{"formula": "In2Ga6Se7S", "case": "sheet", "xc": "HSE06", "ionization energy [eV]": 6.27}
{"formula": "TiCu3Zn4", "sg": "P4/mmm", "xc": "SOGGA", "density of states within about 0.4 eV of the Fermi level [states/eV per atom]": 0.492}
{"formula": "Ti3MnRh2", "sg": "P4/mmm, tetragonal", "case": "tungsten-for-titanium substitution (WTi) (14-fold site), 1 in every 12 substituted", "xc": "LDA", "density of states within about 0.4 eV of the Fermi level [states/eV per atom]": 0.957}
{"formula": "HfPt4Se10", "sg": "P-3m1, trigonal", "case": "neutral vacancy on the selenium sublattice (VSe) (site 3 of 5), 45-atom cell, μi = μi(pure element)", "xc": "PET-MAD-S 1.6 (machine-learned potential)", "remark": "doubtful: it includes the strain energy of another functional's geometry", "formation energy [eV]": 1.97}
{"formula": "ErPd2Sn", "case": "(110)-oriented film, about 9 Å thick, with yttrium in place of the outermost erbium", "xc": "PBEsol", "mean distance to the nearest neighbour [Å]": 2.783, "height between the outermost atoms [Å]": 7.631, "distance from a replaced site to the nearest atom of the rest of the film [Å]": 2.788}
{"formula": "Cs3MnH5", "sg": "I4/mcm, tetragonal", "case": "rubidium-for-cesium substitution (RbCs) (8-fold site), 1 in every 12 substituted", "xc": "PBEsol", "substitution energy [eV]": 0.08}
{"formula": "Rb3PtH5", "sg": "P4/mbm, tetragonal", "xc": "HSE06", "lattice constant a [Å]": 7.806, "lattice constant c [Å]": 5.983}
{"formula": "ZnGa2Se3Te", "sg": "C2, monoclinic", "xc": "PET-OMat-S (machine-learned potential)", "volume [Å³ per atom]": 26.8}
{"formula": "Ta2ZnBr2Cl4", "sg": "C2/m, monoclinic", "xc": "r2SCAN+D3(BJ)", "mean distance from Br to its 3 nearest neighbours [Å]": 2.615, "mean distance from Cl to its 3 nearest neighbours [Å]": 2.527}
{"formula": "BaRuO3", "sg": "P63mc", "case": "Fe substituting for Ru, 16.7% Fe", "xc": "HSE06", "remark": "doubtful: the run may have ended in a false, metastable or unconverged electronic or spin state", "largest spin moment on one atom [μB]": 1.887}
{"formula": "Sr2Au2Ge3", "sg": "P21/m", "case": "neutral Au interstitial, 28-atom cell", "xc": "r2SCAN+SOC", "density of states within about 0.4 eV of the Fermi level [states/eV per atom]": 0.313}
{"formula": "NbNiB2", "sg": "Pnma, orthorhombic", "xc": "r2SCAN", "volume [Å³ per atom]": 9.6}